First-principles data

r²SCAN predicts that a Ga–N defect pair (Ga_Al–N_O) in θ-aluminium oxide (charge -1, at a 4-fold site of O, Cs symmetry) has a N-Ga bond distance at the defect site of 1.810 angstrom and a total spin moment m_spin of 0 μ_B.

RPBE at r2SCAN's lattice predicts that a Ga–N defect pair (Ga_In–N_O) in cubic indium sesquioxide (charge 0, C1 symmetry) has a N-Ga bond distance at the defect site of 2.005 angstrom.